Computed values

Task: estimate the HSE06@PBE result for the (0 1 0) facet of gallium aluminum phosphide (Ga5AlP6) in Cm (film thickness 17.3 Å).
Answer: E_vac − E_CBM 4.11 eV

Task: estimate the DFT-PBE result for the (11-20) facet of scandium gallium nitride (ScGaN2) in P3m1 (film thickness 8.5 Å).
Answer: E_vac − E_CBM 2.58 eV

Task: estimate the DFT-HSE06 result for the (1 1 0) facet of yttrium aluminum nitride (YAl2N3) in Cmc21 (film thickness 10.0 Å).
Answer: E_vac − E_CBM 1.52 eV

Q: What does DFT-PBE give for a SiO2(0 1 0) slab in Cc (film thickness 8.8 Å)?
A: The E_vac − E_CBM is 4.92 eV.
Experiment gives SiO2 (amorphous) an electron affinity of 0.9 eV (300 K, approximate).

Task: estimate the r2SCAN+D3(BJ) result for a sheet of indium gallium selenide (In5GaSe6) in Cm (layer number N = 1) (remark: doubtful).
Answer: E_vac − E_CBM 4.23 eV

Task: estimate the DFT-r2SCAN result for a double perovskite Ba2YNbO6(1 1 0) slab (film thickness 6.0 Å).
Answer: E_vac − E_CBM 2.45 eV

Task: estimate the DFT-HSE06 result for a sheet of As4Se5S.
Answer: E_vac − E_CBM 3.46 eV

Task: estimate the r2SCAN+rVV10 result for a sheet of MoSeTe in Cm (layer number N = 1) (remark: doubtful).
Answer: E_vac − E_CBM 3.59 eV

Q: What does optB88-vdW give for the (1 1 0) facet of barium telluride (Ba2Te3) in I41md (film thickness 4.7 Å)?
A: The E_vac − E_CBM is 3.22 eV.

Task: estimate the DFT-PBE result for the (0 1 0) facet of scandium aluminum nitride (ScAl3N4) in Cm (film thickness 4.8 Å).
Answer: E_vac − E_CBM 2.87 eV

Q: What does DFT-HSE06 give for a sheet of lead sulfide (PbS)?
A: The E_vac − E_CBM is 2.38 eV.

Q: What does revTPSS give for the (0 1 0) facet of scandium indium yttrium nitride (Sc2InY2N5) in Immm (film thickness 9.3 Å)?
A: The E_vac − E_CBM is 2.85 eV.

Q: What does HSE06@PBE give for a (110) film of SnSeS (about 8 Å thick ({100} on the underlying cubic axes))?
A: The E_vac − E_CBM is 4.87 eV.

Task: estimate the DFT-HSE06 result for the (100) surface of Sr2Ca2Bi2O in Imm2 (9.6 Å film).
Answer: E_vac − E_CBM 2.56 eV

Task: estimate the DFT-PBE result for the (100) surface of LiP5 in Pna21 (10.5 Å film).
Answer: E_vac − E_CBM 3.84 eV

Task: estimate the DFT-HSE06 result for a zinc-blende HfC(1 1 0) slab (film thickness 3.6 Å).
Answer: E_vac − E_CBM 2.89 eV